| compound | space group | case | functional | average DOS within approximately ±0.4 eV of the Fermi level [states/eV per atom] |
|---|---|---|---|---|
| Cr3Si-type Mo₃Al | - | Fe on the Mo site, 16.7% Fe doping | LAK | 0.616 |
| Sn3CdS4 | Pm-3m | - | LAK | 0.111 |
| Ba₂Au₃Ge | Pmm2 | Pd on the Au site (next to 3 Au), 8.33% Pd doping | r2SCAN+SOC | 0.505 |
| NbS | P-3m1 | vanadium on the Nb site, on 1 of 18 sublattice sites | r2SCAN meta-GGA | 0.629 |
| Sr2Pt4Ga3As | C222 | - | MS1 | 0.378 |
| Ca₂Rh₃P | R-3m | - | DFT-LDA | 0.522 |
| Hf₃S₂Te₄ | P3m1 | I on the Te site (site 1 of 4), on 1 of 16 sublattice sites | DFT-LDA | 0.286 |
| MgLa₂Au₃Ga₄ | P-4m2 | neutral native Mg interstitial, supercell of 30 atoms | AM05 | 0.436 |